First-principles data

## inward hopping of C at the Ti (0001) facet, carbon at 1.9 atoms per nm², moving from its lowest energy minimum at depths up to 2.15 Å to its lowest at depths of 2.15 to 4.3 Å
r²SCAN+rVV10 + harmonic transition-state theory on rescaled rev-vdW-DF2 geometries and vibrations results
remark: the same calculation in rev-vdW-DF2 missed its lab check; magnetic, but relaxed without spin; a whole plane shifted sideways, so it may depend on the slab's size
rate constant at 200 °C expressed as log₁₀(k/s⁻¹): -2.1
rate constant at 300 °C expressed as log₁₀(k/s⁻¹): 0.6
rate constant at 400 °C expressed as log₁₀(k/s⁻¹): 2.4

## outward diffusion of H at the stepped Rh(211) surface, the most weakly bound atom of an adsorbed layer of 15.5 H atoms/nm² (11 per cell), with the others left on the surface, from its most stable site up to 2.15 Å deep to that on the surface, no tunneling
BEEF-vdW + harmonic transition-state theory on rescaled rev-vdW-DF2 geometries and vibrations results
remark: not checked against measurements
rate constant at 200 °C expressed as log₁₀(k/s⁻¹): 10.6
rate constant at 300 °C expressed as log₁₀(k/s⁻¹): 11.0
rate constant at 400 °C expressed as log₁₀(k/s⁻¹): 11.3

## O diffusing inward at the Al-terminated γ-TiAl(110) surface, indices of the four-atom cell, the most weakly bound atom of an adsorbed layer of 10.2 O atoms/nm² (7 per cell), with the others left on the surface, from its most stable site on the surface to that up to 2.15 Å deep
RPBE + harmonic transition-state theory on rescaled rev-vdW-DF2 geometries and vibrations results
remark: not checked against measurements; the saddle leads to a state with another adatom moved
rate constant at 200 °C expressed as log₁₀(k/s⁻¹): 3.9
rate constant at 300 °C expressed as log₁₀(k/s⁻¹): 5.5
rate constant at 400 °C expressed as log₁₀(k/s⁻¹): 6.6

## outward hopping of atomic O at the Ru(10-11) facet, O coverage 15.1 atoms/nm² (10 per cell), most weakly bound atom moving from its most stable subsurface site (depth ≤ 2.15 Å) to its most stable surface site, the rest staying adsorbed
rev-vdW-DF2 + harmonic transition-state theory results
remark: not checked against measurements; a lower route may have been missed; the highest saddle may be that of a move along the surface
rate constant at 200 °C expressed as log₁₀(k/s⁻¹): -0.3
rate constant at 300 °C expressed as log₁₀(k/s⁻¹): 2.1
rate constant at 400 °C expressed as log₁₀(k/s⁻¹): 3.8